Relaxed structures from a DFT study of the reaction Cu(P(CH3)3)(Cp)* → Cu(P(CH3)3)* + (Cp)* on Al-terminated θ-CuAl2(001) precovered with 6.6 CH3 per nm²

They can include metastable forms and reference structures, such as a clean host or a free molecule. Learned potentials proposed many of the starting structures, and made any amorphous part.

A slab (Al80C12Cu30H36), relaxed in rev-vdW-DF2 with the first 60 atoms held:
158
Lattice="13.5152 0 0 0 13.5152 0 0 0 27.5" pbc="T T F"
Al 2.275 0.068 6
Al 5.474 0.428 6
Al 13.447 2.275 6
Al 3.131 2.635 6
Al 7.681 2.771 6
Al 10.88 3.131 6
Al 5.338 4.978 6
Al 8.537 5.338 6
Al 13.087 5.474 6
Al 2.771 5.834 6
Al 10.744 7.681 6
Al 0.428 8.041 6
Al 4.978 8.177 6
Al 8.177 8.537 6
Al 2.635 10.384 6
Al 5.834 10.744 6
Al 10.384 10.88 6
Al 0.068 11.24 6
Al 8.041 13.087 6
Al 11.24 13.447 6
Cu 0 0 7.218
Cu 9.461 1.352 7.218
Cu 5.406 2.703 7.218
Cu 1.352 4.055 7.218
Cu 10.812 5.406 7.218
Cu 6.758 6.758 7.218
Cu 2.703 8.109 7.218
Cu 12.164 9.461 7.218
Cu 8.109 10.812 7.218
Cu 4.055 12.164 7.218
Al 3.987 0.924 8.435
Al 7.186 1.284 8.435
Al 11.736 1.419 8.435
Al 1.419 1.779 8.435
Al 9.393 3.627 8.435
Al 12.591 3.987 8.435
Al 3.627 4.122 8.435
Al 6.826 4.482 8.435
Al 1.284 6.33 8.435
Al 4.482 6.69 8.435
Al 9.033 6.826 8.435
Al 12.232 7.186 8.435
Al 6.69 9.033 8.435
Al 9.889 9.393 8.435
Al 0.924 9.529 8.435
Al 4.122 9.889 8.435
Al 12.096 11.736 8.435
Al 1.779 12.096 8.435
Al 6.33 12.232 8.435
Al 9.529 12.591 8.435
Cu 0 0 9.653
Cu 9.461 1.352 9.653
Cu 5.406 2.703 9.653
Cu 1.352 4.055 9.653
Cu 10.812 5.406 9.653
Cu 6.758 6.758 9.653
Cu 2.703 8.109 9.653
Cu 12.164 9.461 9.653
Cu 8.109 10.812 9.653
Cu 4.055 12.164 9.653
Al 10.694 7.701 10.748
Al 0.431 7.963 10.732
Al 2.244 0.056 10.844
Al 5.507 0.378 10.788
Al 7.681 2.754 10.785
Al 8.531 5.308 10.757
Al 8.125 8.581 10.834
Al 2.629 10.386 10.782
Al 10.38 10.96 10.848
Al 0.081 11.269 10.799
Al 8.062 13.056 10.819
Al 3.092 2.644 10.853
Al 10.977 3.076 10.864
Al 5.257 5.024 10.861
Al 13.102 5.405 10.865
Al 4.99 8.241 10.888
Al 11.255 13.446 10.888
Al 13.508 2.255 11.039
Al 2.715 5.829 10.986
Al 5.837 10.762 10.974
Cu 9.452 1.329 12.09
Cu 5.368 2.725 12.092
Cu 10.86 5.391 12.085
Cu 6.78 6.8 12.089
Cu 2.71 8.087 12.105
Cu 12.171 9.542 12.072
Cu 4.031 12.114 12.14
Cu 8.085 10.829 12.186
Cu 0.02 13.497 12.217
Cu 1.351 4.079 12.285
Al 3.808 0.916 12.931
Al 12.4 7.266 12.915
Al 0.991 9.665 12.905
Al 7.078 1.199 12.97
Al 9.349 3.653 13.018
Al 6.908 4.449 12.998
Al 9.09 6.76 13.033
Al 9.954 9.284 12.997
Al 4.515 6.675 13.11
Al 11.634 1.249 13.247
Al 3.721 9.977 13.379
Al 1.442 6.419 13.534
Al 7.294 8.837 13.525
Al 12.615 11.56 13.477
Al 6.174 12.153 13.495
Al 8.965 12.791 13.451
Al 1.239 1.823 13.564
Al 3.508 3.552 13.557
Al 12.734 4.653 13.565
Al 1.901 12.318 13.557
C 4.954 6.273 15.017
H 5.729 5.492 15.085
C 11.334 1.583 15.185
C 3.757 9.615 15.339
H 10.255 1.712 15.357
H 5.431 7.189 15.389
C 12.334 11.227 15.426
C 9.226 12.594 15.412
C 1.02 2.059 15.539
C 3.982 3.344 15.496
C 12.179 4.831 15.486
C 1.612 6.541 15.526
C 7.287 8.865 15.522
C 5.904 12.233 15.477
H 11.857 2.453 15.584
H 11.151 4.459 15.619
H 4.311 8.707 15.594
H 2.707 9.44 15.625
H 11.389 10.695 15.611
C 1.983 12.503 15.553
H 3.897 2.275 15.741
H 5.028 3.633 15.666
H 12.166 5.909 15.71
H 4.135 6.004 15.69
H 8.746 11.664 15.749
H 4.841 12.408 15.696
H 10.27 12.58 15.731
H 11.667 0.704 15.758
H 0.915 3.123 15.794
H 2.435 7.193 15.844
H 13.156 10.569 15.751
H 0.675 6.972 15.913
H 7.551 7.866 15.902
H 8.067 9.567 15.855
H 4.144 10.446 15.937
H 1.071 12.976 15.936
H 2.84 13.099 15.9
H 6.47 13.097 15.856
H 8.73 13.436 15.92
H 0.174 1.513 15.967
H 1.93 1.692 16.027
H 1.741 5.557 16.004
H 6.34 9.172 15.982
H 6.232 11.347 16.037
H 2.058 11.505 16.006
H 12.362 12.127 16.057
H 3.344 3.904 16.193
H 12.827 4.343 16.226
